DFT results

## tetragonal N5TaZr4 in I4/mmm
r²SCAN results
formation energy: -1.74 eV/atom

## monoclinic AlO4Ta in P2/c
HSE06 results
formation energy: -3.03 eV/atom

## Hf2GaN in P63/mmc
r²SCAN results
formation energy: -1.22 eV/atom

## LaMo6Se8 in R-3
r²SCAN results
formation energy: -0.89 eV/atom

## orthorhombic CuGeO3 in Pmma
r²SCAN results
formation energy: -1.36 eV/atom

## triclinic Ba7F48Ir8Mg in P1
r²SCAN results
formation energy: -2.67 eV/atom

## orthorhombic Co3Ga2Y in Cmmm
r²SCAN results
formation energy: -0.33 eV/atom

## trigonal Ga2Mg2S2Se3 in P-3m1
HSE06+D3 results
formation energy: -1.14 eV/atom

## orthorhombic In2Nb12O33Ti in Cmmm
r²SCAN results
formation energy: -2.77 eV/atom

## rhombohedral ordered ZnSe0.5S0.5 in R3m
r²SCAN results
formation energy: -0.90 eV/atom

## orthorhombic CuO6Pt2 in Pnnm
r²SCAN results
formation energy: -0.57 eV/atom

## Mo4CrGe3 in I4/mcm
r²SCAN results
formation energy: -0.11 eV/atom

## hexagonal LiSbSr2Te in P63/mmc
r2SCAN+rVV10 results
formation energy: -1.49 eV/atom

## monoclinic B2O4Sr in P21/c
r2SCAN+rVV10 results
formation energy: -2.98 eV/atom

## orthorhombic CuOTi3 in Cmcm
r²SCAN results
formation energy: -1.25 eV/atom

## triclinic Be8O37Se9Zn in P1
HSE06 results
formation energy: -1.25 eV/atom

## monoclinic AsGaGeO6 in C2
r2SCAN+rVV10 results
formation energy: -1.65 eV/atom

## orthorhombic B2Mo2W in Pmmn
r²SCAN results
formation energy: -0.40 eV/atom

## HgNb8P4Se8 in P-6m2
r2SCAN+rVV10 results
formation energy: -0.96 eV/atom

## orthorhombic MoSc2Si2 in Immm
r²SCAN results
formation energy: -0.62 eV/atom

## tetragonal N2TaYZr in P4/nmm
r²SCAN results
formation energy: -1.54 eV/atom

## trigonal K3MoO5 in P-3m1
r2SCAN+U results
formation energy: -1.92 eV/atom

## tetragonal AgAs2In3S2 in P-4m2
r2SCAN+rVV10 results
formation energy: -0.43 eV/atom

## trigonal Ga2Lu2OS6Sr in P312
r2SCAN+rVV10 results
formation energy: -1.84 eV/atom